DFT results

According to PET-OMAD-S (machine-learned potential), Hf3Nb5C2N6 (space group Amm2, No. 38) (+1% biaxial strain in the (001) plane) has a mean atomic volume of 11.2 Å^3/atom.